Simulation summary

reaction Rh(C2H4)2(Cp)* → Rh(C2H4)2* + (Cp)* on Rh(211) precovered with 7.9 NH per nm², in-plane cell area 1.78 nm² by rev-vdW-DF2 => Rh–C distance in the transition state, breaking bond 2.38 Å, magnitude of the imaginary frequency at the transition state in the rigid-slab approximation 50 cm^-1, total net Bader charge of the adsorbed species in the TS geometry -0.42 e, ZPE difference between transition state and initial state -0.10 eV